HISS gives the (001) surface of ScNi4As2 (P42/mnm) (9.3 Å film) a calculated E_gap of 0.00 eV.
GGA-PBEsol predicts that In3 Ir2 Mg3 Pd1(10-10) (P-62m) (13.3 Å film) has a calculated E_gap of 0.00 eV.
HSE gives the (101) surface of MgPd5Al4 (P4/mmm) (8.9 Å film) a calculated E_gap of 0.00 eV.
GGA-PBEsol gives Co3 Ga2 V1 (P4/mmm) a calculated E_gap of 0.00 eV.